First-principles data

compound  space group  system  theory  result
Y-Au-Ga compound Y3Au2Ga  #123  uniaxial [100] strain of +1.5%, laterally clamped  DFT-PBEsol  density of states within about 0.2 eV of the Fermi energy 0.592 states/eV per atom; E(ε) − E(0) 2.071 meV/atom; uniaxial stress (tension positive) 1.758 GPa
Sr-Ni-Al compound SrNi2Al3  #191  -  DFT (LDA)  density of states within about 0.2 eV of the Fermi energy 0.814 states/eV per atom
Sn9Si  R3m  -  DFT-r2SCAN  density of states within about 0.2 eV of the Fermi energy 0.041 states/eV per atom
Hf-Nb-Pd compound HfNb5Pd2  #71  +1% equibiaxial strain in (100)  DFT-r2SCAN  density of states within about 0.2 eV of the Fermi energy 1.028 states/eV per atom; E(ε) − E(0) 1.189 meV/atom; avg. in-plane stress (+ = tension) 1.089 GPa